Simulation summary

- La2CdSe4 (space group I-42d): DFT-HSE06 calculated direct band gap 1.97 eV
- LuAlO3 (space group P63/mmc): DFT-HSE06 calculated direct band gap 5.68 eV
- KSr2Nb3O10 (space group Amm2): DFT-r2SCAN calculated direct band gap 1.92 eV
- BeFe2O4 (space group Fd-3m): r2SCAN+U calculated direct band gap 1.87 eV
- Mg5Al2O8 (space group R3m): r2SCANh calculated direct band gap 6.07 eV, mass density 3.63 g/cm³, E_hull (compound itself excluded from the hull) 41 meV per atom
- LaThTe2Cl3 (space group Cmcm): DFT-HSE06 calculated direct band gap 1.22 eV
- Na2O2 (space group Pa-3): DFT-HSE06 calculated direct band gap 4.72 eV
- Mg3Fe2O4(OH)4 (space group P-3m1): r2SCAN+rVV10 calculated direct band gap 1.65 eV
- HfSn2O6 (space group Pnnm): DFT-HSE06 calculated direct band gap 3.70 eV
- Th3P4-type Th3Sb4: DFT-HSE06 calculated direct band gap 0.58 eV
- SbAsP2Se6 (space group P1): r2SCAN+rVV10 calculated direct band gap 1.04 eV
- beta-MgCl2 (space group P-3m1): DFT-HSE06 calculated direct band gap 6.86 eV; vs measured: MgCl2 (R-3m): band gap = 9.2 eV